amorphous InGaZnO4 of low density (5.53 g/cm³), O atom (bonded to 3 In and 1 Zn; 2.91 Å from the defect) at an O vacancy holding two H (charge +2; as one H on metal and a hydroxyl; the missing O was bonded to 2 In and 1 Zn; nearest metals In at 2.1 Å, In at 2.1 Å, Zn at 2.6 Å, Zn at 3.6 Å and Zn at 3.6 Å) | HSE06 on r2SCAN geometries (remark: such values missed their lab check; a learned potential made the glass) | quadrupole coupling C_Q of ¹⁷O -1.76 MHz
amorphous HfO2 and amorphous SiO2 between TiN(001) electrodes with 1.7 more O per nm², Hf atom (bonded to 6 O at 2.01 to 2.44 Å and 1 N at 2.33 Å; 2.5 Å into the amorphous HfO2 from the electrode's outer plane) in a stack | r2SCAN (remark: one small model of the interface) | Bader charge of Hf (ground state) 2.69 e | gain of electrons on the atom with a core hole (in the bands within about 1 eV of the Fermi level) 0.46
ordered Hf₀.₅Zr₀.₅O₂ in Pc, No. 7, N_O–Va_O, ordered alloy, lowest-energy configuration for each charge state | HSE06 (remark: not checked against measurements) | relaxation volume (charge +1, Fermi level at the valence band top) 1.4 Å³ | relaxation volume (charge +1, Fermi level at the conduction band bottom) 3.2 Å³ | slope of the formation energy with tensile biaxial strain in the (001) plane (charge +1, Fermi level at the valence band top) 33 meV/% | slope of the formation energy with tensile strain under uniaxial stress along [100] (charge +1, Fermi level at the valence band top) 10 meV/%
silicon-doped tetragonal-phase ZrO₂ (P42/nmc), doping level 6.25% of cation sites, Zr₃₀Si₂O₆₄ SQS supercell, one configuration, matched to the polar phase's (001) plane at -1% biaxial strain, own lowest-energy orientation | LDA (remark: not checked against measurements) | mean optical permittivity 5.41